According to N12, δ-Pd2Al3 (+2.25% [0001]/[11-20] shear strain) has a density of states N(E) averaged over approximately EF ± 0.2 eV of 0.249 states/eV per atom, a strain energy per atom of 0.965 meV atom⁻¹ and a σ_shear of 0.947 GPa.
According to HSE06 hybrid DFT, PdNi3Ge2 (P4mm, #99) has a density of states N(E) averaged over approximately EF ± 0.2 eV of 0.121 states/eV per atom.
According to OFR2, HfV2In (P4/mmm, #123) (remark: not the ground state; doubtful) has a density of states N(E) averaged over approximately EF ± 0.2 eV of 1.379 states/eV per atom and a mean Fermi velocity ⟨vF⟩ of 2.024 10⁵ m/s.
According to r2SCAN meta-GGA, La2Ru2PbSi (P4mm, #99) has a density of states N(E) averaged over approximately EF ± 0.2 eV of 0.849 states/eV per atom.